Computed values

According to PET-OMat-S (machine-learned potential), Sc4Te3S4 (C2/m) has a bulk modulus B_0 of 53 GPa.
According to WC, Pd3Cd (Pm-3m) has a bulk modulus B_0 of 165 GPa.
According to PET-OMat-S (machine-learned potential), copper zinc germanium sulfide (Cu2ZnGeS4) (Aem2) has a bulk modulus B_0 of 74 GPa.
At the MACE-MPA-0 (machine-learned potential) level, CsRbLa2O4 (P-6m2) shows a bulk modulus B_0 of 62 GPa.
At the DFT-r2SCAN level, AgGa2S3Br (Cm) shows a bulk modulus B_0 of 38 GPa.
According to r2SCAN+rVV10, HgO (P3221) has a bulk modulus B_0 of 48 GPa. In the lab, HgO (Pnma) shows a bulk modulus of 44 GPa.
According to CHGNet 0.3.0 (machine-learned potential), AlB2-type NbB2 (P6/mmm) has a bulk modulus B_0 of 289 GPa.
At the SevenNet-l3i5 (machine-learned potential) level, Re5Si (Cmmm) (remark: doubtful: the cell is unstable against strain in DFT) shows a bulk modulus B_0 of 317 GPa.
According to DFT-PBEsol, Cr7Ir (P4/mmm) (remark: doubtful) has a bulk modulus B_0 of 243 GPa.
At the DFT-r2SCAN level, InGaPSb (P3m1) shows a bulk modulus B_0 of 60 GPa.
According to DFT-HSE06, Au5GaP (P4/mmm) has a bulk modulus B_0 of 116 GPa.
At the DFT-PBEsol level, YCuSi (P63/mmc) shows a bulk modulus B_0 of 104 GPa.